Simulation summary

Crystal & Symmetry & Theory & Formation energy [eV/atom] \\
\hline
Al(NO$_{3}$)$_{2}$F & #76 & r²SCAN+rVV10 & -1.22 \\
VPt$_{2}$Al$_{3}$ & #164 & r²SCAN & -0.92 \\
Pt$_{2}$Se & #129 & r²SCAN+rVV10 & 0.01 \\
ZnHfN & #156 & r²SCAN & -0.96 \\
Mn2FeMoO6 & R3 & r²SCAN+U & -1.93 \\
Fe3C4H6S3 & C2/m & r²SCAN & -0.29 \\
Cs$_{3}$Ba$_{2}$SrBi$_{3}$ & #38 & r²SCAN+rVV10 & -0.82 \\
Ge$_{2}$TcO$_{6}$ & #14 & r²SCAN & -1.75 \\
CdGa$_{2}$SnP$_{4}$ & #82 & r²SCAN & -0.33 \\
TiMo$_{2}$Ga & #225 & r²SCAN & 0.08 \\
Ba$_{2}$Ru$_{3}$O$_{8}$ & #12 & r²SCAN & -1.78 \\
ScTa$_{3}$Fe$_{7}$Ni & #156 & r²SCAN & -0.10 \\